First-principles data

optB88-vdW//r²SCAN+rVV10 predicts that Mo(C6H6)2 adsorbed on a full inhibitor layer of bis(dimethylamino)dimethylsilane (bound by SiMe2(NMe2)2 + H* → SiC4H12N* + C2H7N; 2.1 per nm²), less one molecule per cell, on a-SiO2 slab with 4.1 surface OH per nm² (supercell area of 1.45 nm²) (remark: not checked against measurements; a structure isn't fully relaxed; one patch of a glass that a learned potential made; the reference layer relaxed to a lower form; the slab has a lower form) has an energy of molecular adsorption, with negative values meaning bound of -0.96 eV.